Computed values

ZnHg2Se2Te (Immm) was studied in WC, where its heat of formation equals -0.24 eV/atom.
MnCoFe2 (P2/m) was studied in PET-OMat-S (machine-learned potential), where its heat of formation equals 0.05 eV/atom.
Al2AsSb (Pmn21) was studied in PET-OMat-S (machine-learned potential), where its heat of formation equals -0.29 eV/atom.
Within MACE-MPA-0 (machine-learned potential), PbZnZr4C2 (P-6m2) is found to have a heat of formation of -0.64 eV/atom.
ZrHf2CN2 (C2) (C2 configuration) was studied in PW91 (remark: doubtful: it includes the strain energy of another functional's geometry), where its heat of formation equals -1.58 eV/atom.
Within PET-OMat-S (machine-learned potential), Co2VSi (Fm-3m) is found to have a heat of formation of -0.43 eV/atom.
Experimentally, Ag2Se (P212121) has a formation enthalpy of -38 kJ/mol (298 K). Ag2Se (silver(I) selenide) (Cmce) was studied in DFT-PBEsol, where its heat of formation equals 0.00 eV/atom.
Within MACE-MPA-0 (machine-learned potential), Al8Co2ZnCa (Cmmm) is found to have a heat of formation of -0.34 eV/atom.
Within LAK, CuIr (Cmmm) (remark: doubtful: it includes the strain energy of another functional's geometry) is found to have a heat of formation of 0.13 eV/atom.
TaTiGe2Si2 (C2) was studied in PET-OMAD-S (machine-learned potential), where its heat of formation equals -0.51 eV/atom.
HgCdTe2 (P-4m2) was studied in r²SCAN+D3(BJ), where its heat of formation equals -0.36 eV/atom.
Within DFT-PBEsol, ReIrLi2O6 (R3) is found to have a heat of formation of -1.57 eV/atom.
Within DFT-r2SCAN, YInN2 (R-3m) (remark: doubtful: it includes the strain energy of another functional's geometry) is found to have a heat of formation of -1.00 eV/atom.
Within PET-OMat-S (machine-learned potential), RuAg (P-6m2) is found to have a heat of formation of 0.57 eV/atom.
Within DFT-r2SCAN, Au2LiNaGe2 (Imm2) is found to have a heat of formation of -0.37 eV/atom.
Mg2Cd2STe3 (Pmm2) was studied in WC (remark: doubtful: it includes the strain energy of another functional's geometry), where its heat of formation equals -0.67 eV/atom.
Within DFT-PBE, hexagonal barium zirconium selenide is found to have a heat of formation of -1.61 eV/atom.
Re4Y2SiGeC2 (Amm2) was studied in WC (remark: doubtful: it includes the strain energy of another functional's geometry), where its heat of formation equals -0.40 eV/atom.
Within DFT-PBE, VTi3Si4 (Pmmm) (remark: doubtful: it includes the strain energy of another functional's geometry) is found to have a heat of formation of -0.47 eV/atom.
Within PBEsol+D3, ZnMg5S6 (Cmmm) is found to have a heat of formation of -1.55 eV/atom.
Pd2BaP2 (P4/mmm) was studied in vdW-DF-cx (remark: doubtful: it includes the strain energy of another functional's geometry), where its heat of formation equals -0.85 eV/atom.
TaHfSi (Pnma) was studied in DFT-r2SCAN (remark: doubtful: it includes the strain energy of another functional's geometry), where its heat of formation equals -0.74 eV/atom.
MgY2SnS6 (P-6m2) was studied in PW91 (remark: doubtful: it includes the strain energy of another functional's geometry), where its heat of formation equals -1.31 eV/atom.
Within SevenNet-l3i5 (machine-learned potential), D022 Mn3Ga (I4/mmm) is found to have a heat of formation of -0.02 eV/atom.
Measurements on Na2TeO4 (phase not stated) find a formation enthalpy of -313 kcal/mol (298 K). Within DFT-PBE, Na2TeO4 (disodium tellurate) (Fddd) is found to have a heat of formation of -1.37 eV/atom.
YMg2B6 (Cmmm) was studied in revTPSS (remark: doubtful: it includes the strain energy of another functional's geometry), where its heat of formation equals -0.31 eV/atom.
CoTiTe4 (P2/m) was studied in DFT (LDA) (remark: doubtful: it includes the strain energy of another functional's geometry), where its heat of formation equals -0.34 eV/atom.
CuCdO2 (P4/nmm) was studied in DFT-PBEsol, where its heat of formation equals -0.56 eV/atom.
MnNbSi (P-62m) was studied in DFT-PBE (remark: doubtful: it includes the strain energy of another functional's geometry), where its heat of formation equals -0.57 eV/atom.
Mg2PbPBr3 (P4/mmm) was studied in DFT (LDA), where its heat of formation equals -1.00 eV/atom.
Within DFT-r2SCAN, FeCo (Pm-3m) (remark: doubtful: it includes the strain energy of another functional's geometry) is found to have a heat of formation of -0.21 eV/atom.
In2GaN3 (P3m1) was studied in PET-OMat-S+D3(BJ) (machine-learned potential), where its heat of formation equals -0.17 eV/atom.